Computed values

MgMn2HgTe4 in Pm by PBEsol+SOC (remark: not the ground state) -> density of states within about 0.2 eV of the Fermi level 0.050 states/eV per atom, largest spin moment on one atom 4.296 μB, largest orbital moment on one atom, in size 0.027 μB